When F at the Σ5 (210)[001] symmetric tilt boundary in body-centred cubic Mo (with 1.13 solute atoms per square nanometre) is calculated with RPBE (remark: the same calculation in r2SCAN missed its lab check), the minimum segregation energy over all sites, relative to the most stable bulk Mo site (negative if bound) is -2.45 eV.